Computed values

[r2SCAN ΔSCF on r2SCAN+rVV10 geometries] bare α-Al2O3(0001), surface Al atom (bonded to 3 O, and to N of the adsorbate; 0.3 Å above the adsorbate-free surface's top heavy atom; one of 3 alike) beside intact adsorbed Hf(NEtMe)4, coverage 0.73 per nm² (remark: its lab check passed, but had no case like this): Al 2p3/2 CLS relative to the substrate component = -0.70 eV, Al 2p3/2 XPS shift due to initial-state effects, measured from the substrate's own peak = -0.80 eV, Al 2p3/2 XPS shift due to final-state effects, measured from the substrate's own peak = 0.10 eV
[rev-vdW-DF2//r2SCAN+rVV10] otherwise bare Si(001)-2×1 surface with rebonded SB-type steps, reaction CH3* + H* → CH4(g) (recombinative desorption) at two neighbouring rebonded atoms at a step's foot (Si-CH3 and Si-H), 4.73 nm² cell (remark: not checked against measurements; a structure isn't fully relaxed; its electronic state is in doubt; other bonds change too; the steps were kept buckled, though a level form with spins is lower in some methods): energy of reaction to the separated products = 1.79 eV, reaction energy to the adsorbed products, before desorption = 1.62 eV
[rev-vdW-DF2//r2SCAN+rVV10] aniline adsorbed on a free monolayer of WS2, coverage 0.72 per nm², intact (remark: not checked against measurements): ΔE_ads (negative means binding) = -0.59 eV
[RPBE//r2SCAN+rVV10] clean ruthenium (0001) surface, reaction Si(nBu)(OH)3 → C4H11O3Si* + H* (by O-H scission; Si(nBu)(OH)3 = butyltrihydroxysilane), 1.01 nm² cell (remark: r2SCAN+rVV10 missed its lab check on barriers): barrier height measured from the adsorbed state = 0.81 eV, ΔE‡ relative to the separated reactants = 1.05 eV
[RPBE//rev-vdW-DF2] HCOOH* → CHOH* + O* on Cp-precovered Mo(110) (2.3 Cp/nm²), 1.75 nm² cell (remark: the barrier may be too high, as the path starts above the reactants' lowest state; any barrier to entering the layer is left out): transition-state energy relative to the gas-phase reactant = 0.03 eV
[LC-ωPBE-D3(BJ)/SMD//B3LYP-D4] the aqueous cleavage of the Si-O bond of SiF2-O in the ring SiF2O(SiH2O) (a cluster model of strained SiO2) by OH⁻, 3 further explicit waters, etchant at 1 mol/L, associative path (remark: this method missed its lab check; no saddle was found, so a constrained structure stands in for it; in ωB97M-V/SMD it lies below a neighboring minimum, so is no barrier from that side): activation free energy ΔG‡ from the isolated reactants to TS1 at 25 °C (H transfer with formation of the Si-O bond) = 38.3 kJ/mol
[harmonic transition-state theory on rev-vdW-DF2] the reaction SiCl2N(CH3)2* → N(CH3)2* + SiCl2* on Si-terminated NbSi2(10-12) (remark: this method missed its lab check on barriers): 200 °C forward rate constant, log10(k/s⁻¹) = 7.6, 300 °C forward rate constant, log10(k/s⁻¹) = 8.7, 400 °C forward rate constant, log10(k/s⁻¹) = 9.4, log10 of the reverse rate coefficient in s⁻¹ per surface site at 300 °C, for unit coverages of the reacting species = 9.4
[HSE06-D3(BJ)//r2SCAN+rVV10] fluorinated (010)-oriented beta-phase Ga2O3, fluorine areal density 11.6×10¹⁴ cm⁻², ligand transfer F* + Sn(acac)2 → acac* + SnF(acac), which hands acac to a top Ga atom (originally bonded to 3 F and 2 O), 1.37 nm² cell (remark: not checked against measurements; the surface is metastable, as it has a lower form): reaction energy from the separated reactants to the separated products = -1.14 eV, energy of reaction from isolated reactants to desorbed products, with the surface in its most stable structure found = -1.31 eV